First-principles data

At the PBEsol+DMFT level, Sc2MnPd9 in P4/mmm shows a maximum long-time d-shell magnetic moment in the paramagnetic phase of 4.087 μ_B and a largest instantaneous d-shell moment m<sub>inst</sub> of 4.160 μ_B. At the SevenNet-l3i5 (machine-learned potential) level, a gold dopant on a cobalt site in Co<sub>3</sub>Rh<sub>3</sub>Mo<sub>2</sub> in P-6m2 (site fraction 1/9) shows a ΔE<sub>sub</sub> of 0.27 eV. According to DFT-HSE06, the (10-11) surface of Nb7Rh6 in R-3m (13.3 Å film) has an electron work function of 4.19 eV. According to DFT-r2SCAN, a manganese dopant on a molybdenum site (next to 8 Ge and 2 Si) in MoGeSi in P4/mmm (site fraction 1/8) has a density of states within about 0.4 eV of the Fermi energy of 0.182 states/eV per atom, a DOS spin polarization near E<sub>F</sub> of 7.64 %, a cell spin magnetic moment of 1.073 μ_B and a largest atomic spin magnetic moment of 1.955 μ_B.